Computed values

otherwise clean Si(001)-(2×1) with one subsurface Ge atom directly below the reaction site, reaction SiH3* → SiH2* + H* (decomposition of an adsorbed fragment; the group's H moves to a surface Si atom that is three or more bonds from its site) at the two atoms of one dimer (Si-SiH3 and Si-H), surface supercell of 2.36 nm² by r2SCAN+rVV10 (remark: not checked against measurements; a bare dimer is flat rather than buckled in some state) → reaction energy ΔE 0.50 eV, reaction energy for forming the product at the most favorable site found -0.96 eV
the reaction ZrCp2Cl2* + SiH3* → ZrCp2Cl* + SiH3Cl* on Si-terminated ZrSi2(021) (axes c < a < b) by optB88-vdW//rev-vdW-DF2 (remark: this method puts whole depositions too far uphill) → energy of reaction with all species adsorbed separately 1.21 eV
Ti(CH3)Cl* → Ti(CH3)* + Cl* on the Al-terminated Al3Ti(110) surface with 5.7 Al(CH3)/nm² preadsorbed, A = 1.4 nm² by optB88-vdW//rev-vdW-DF2 (remark: this method puts whole depositions too far uphill; an adsorbed state may be short-lived; the layer has a lower arrangement that the search missed; the search may have missed a lower arrangement of the layer) → energy of reaction with all species adsorbed separately 0.16 eV
decomposition of SiH3Cl* to SiH3* + Cl* over silicon-terminated Mo3Si(110) with preadsorbed bromine (7.4 atoms/nm²), A = 1.35 nm² by r2SCAN+rVV10//rev-vdW-DF2 (remark: not checked against measurements; the layer rearranges into a higher form than its reference, and a lower one may exist; an adsorbed state may be short-lived) → energy of reaction with all species adsorbed separately 1.09 eV
Ni(CH3N(CH2)CH2CH2N(CH3)CH3)Cl2* → NiCl2* + CH3N(CH2)CH2CH2N(CH3)CH3* on the Al/Ni-terminated NiAl(110) surface by RPBE//rev-vdW-DF2 (remark: this method puts whole depositions too far uphill) → energy of reaction with all species adsorbed separately -0.10 eV
Si(100)-(2×1):F with one F on each dimer atom, etch step Br(g) → Br (on its neighbour Si), with the surface's Si-Si parted (the first reaction of Br• near the Si-Si dimer bond of (*Si)2(*SiF)SiF), cell area 1.18 nm² by RPBE//r2SCAN+rVV10 (remark: not checked against measurements; the path was followed in a higher electronic state; without the halogen atom's spin-orbit coupling) → reaction energy with the separated reactants as the zero of energy -0.75 eV
amorphous SiO2 with 4.1 OH per nm², reaction O-H* + O-Ta(NMe2)4* → (O)2Ta(NMe2)3* + HNMe2 (later ligand exchange; following O-H* + Ta(NMe2)5 → O-Ta(NMe2)4* + HNMe2; the grafted Ta is bonded to one O of the surface), 1.45 nm² cell by RPBE//r2SCAN+rVV10 (remark: not checked against measurements; one patch of a glass that a learned potential made) → ΔE to the non-interacting products (reaction energy) -0.60 eV, reaction energy to the separated products at the best site found -0.54 eV, reaction energy ΔE before by-product desorption, products adsorbed -0.57 eV, E_des of the gaseous product -0.03 eV
the reaction AlH(CH3)2Cl* → Al(CH3)2Cl* + H* on Al/Cu-terminated θ-CuAl2(101) by rev-vdW-DF2 (remark: this method puts whole depositions too far uphill; a bond is so stretched that an adsorbate may be little more than its pieces) → energy of reaction with all species adsorbed separately -0.19 eV
splitting of H2* into 2 H* on Si-terminated NiSi2(111) with Cl precoverage of 9.5 per nm², A = 1.15 nm² by r2SCAN+rVV10//rev-vdW-DF2 (remark: not checked against measurements; the surface itself rearranges) → energy of reaction with all species adsorbed separately -0.33 eV
amorphous HfO2 with 6.7 F per nm², etch step *HfF4 + HCl(g) → *HfF4-Cl + H (on 1 O), where Cl is shared with Hf (HCl splitting its H-Cl bond), at a site where one Hf atom starts bonded to O at 1.96, O at 2.03, O at 2.03, F at 2.16, F at 2.18, F at 2.25, F at 2.43 Å, 1.19 nm² cell by RPBE//r2SCAN+rVV10 (remark: not checked against measurements; one patch of a glass that a learned potential made; one site of one small amorphous model; other bonds change too; the product isn't quite the equation's; the surface is metastable, as it has a lower form) → reaction energy with the separated reactants as the zero of energy -0.50 eV
HCOOH* → COOH* + H* on Mo(110) already carrying 5.3 × 10¹⁴ I adatoms/cm², A = 1.12 nm² by RPBE//rev-vdW-DF2 (remark: not checked against measurements) → energy of reaction with all species adsorbed separately -0.69 eV
amorphous InGaZnO4 with a surface OH concentration of 6.9 per nm², reaction O-SiH2Cl* + H2O → O-SiH2(OH)* + HCl (co-reactant's ligand exchange; following O-H* + SiH2Cl2 → O-SiH2Cl* + HCl; the grafted Si is bonded to one O of the surface), surface supercell of 1.16 nm² by ωB97M-V//r2SCAN+rVV10 (remark: not checked against measurements; one patch of a glass that a learned potential made; other bonds change too) → ΔE_rxn from the separated reactants to the separated products 0.00 eV, energy of the adsorbed products relative to the separated reactants, before desorption -0.20 eV, E_des of the gaseous product 0.21 eV